Simulation summary

RPBE//r²SCAN+rVV10 run on otherwise hydrogen-covered germanium (001)-(2×1) surface, reaction C2H2(g) → C2H2* (addition to dangling bonds; one C atom bonds to each site) at the two atoms of one dimer (bare Ge and bare Ge), 2.56 nm² cell (remark: r2SCAN+rVV10 missed its lab check on barriers) finished: energy barrier measured from the adsorbed state = 0.20 eV, relative energy of the transition state (zero = separated reactants) = 0.18 eV, reverse barrier = 1.53 eV
HSE06 hybrid DFT run on O-vacancy defect near the interface of an amorphous Al2O3 film on amorphous InGaZnO4, 3.2 Å into the amorphous Al2O3 from interface 1, at a site bonded to 4 Al (remark: one site in one model) finished: integrated spin density in charge state 0 = 0.00 Bohr magnetons, minimum aluminum–aluminum separation across the vacancy in the 0 charge state = 2.68 angstrom